Calculated properties

With WC, we obtain for Ba2SeS2 (Cmc2_1) a mixing energy relative to Ba2Se3 and Ba2S3 in the Cmc21 structure of -1.607 meV/atom.